First-principles data

1. Li3O (P-31m): HSEsol computed Eg 0.00 eV
2. Cu3AsTe4 (I-42m): r²SCAN atomic volume 26.5 Å3/atom
3. Ag3NbSe3Te (R3m): PBEsol harmonic average of the effective mass of holes over crystal directions 0.532 m₀, shear modulus (VRH average) 12.51 GPa, Young's modulus E in the Hill approximation 32.27 GPa, C11 44.15 GPa, C12 17.04 GPa
4. KZn2BO3Cl2 (R32): r²SCAN frequency of the lowest Γ-point optical mode (negative values denote imaginary frequencies) 42.84 cm⁻¹, ε∞ (isotropic average) 2.397, long-wavelength index of refraction (isotropic average) 1.548, signed birefringence (nε − nω) -0.003
5. CsHgBiBr3Cl3 (P1): PBEsol (remark: doubtful: it relaxed to a cell whose proportions differ from the given one's by over 8%) atomic volume 38.3 Å3/atom
6. Ta2WReP4 (P-6m2): AM05 near-Fermi-level density of states (DOS, window half-width ≈ 0.2 eV) 0.455 states/eV per atom
7. Zn3AsBr2Cl (Pm): PBEsol isotropic aggregate VP 3.091 km s⁻¹, polycrystalline transverse sound velocity 1.715 km s⁻¹, θD from elastic constants 190.2 K
8. MgCd2Se3 (P63mc): GW (G₀W₀@r2SCAN) computed Eg 2.23 eV
9. MoNi (P21/m): mBEEF enthalpy of formation -0.01 eV atom⁻¹
10. Cd6SeS3Te2 (C2), +2.4% shear strain between [100] and [010]: HSE06 mean distance to the closest neighbouring atom 2.618 Å, minimum distance from S to its nearest neighbors 2.569 Å, d_max from S to its first coordination shell 2.592 Å
11. beta-cristobalite silicon(IV) oxide (I-42d), +0.8% biaxial strain in the (001) plane: PBEsol computed Eg 5.80 eV [expt.: unstrained SiO2 (amorphous): band gap = 8.9 eV (approximate)]
12. Na3Ag2AuCl6 (C2/m): HSE06 frequency of the lowest Γ-point optical mode (negative values denote imaginary frequencies) 25.73 cm⁻¹
13. BaPbI (R-3m), +3% uniaxial strain along [11-20]: MACE-MPA-0+D3(BJ) (machine-learned potential) frequency of the lowest Γ-point optical mode (negative values denote imaginary frequencies) 35.67 cm⁻¹
14. ordered InP0.4As0.6 (Imm2): PET-OMat-S+D3(BJ) (machine-learned potential) bulk modulus B0 57 GPa
15. Sc2PBi (P63/mmc): optB88-vdW atomic volume 22.5 Å3/atom
16. Zr2V2C3Si (Imm2), on the lattice of Zr2Ta2C3Si: BEEF-vdW near-Fermi-level density of states (DOS, window half-width ≈ 0.2 eV) 0.512 states/eV per atom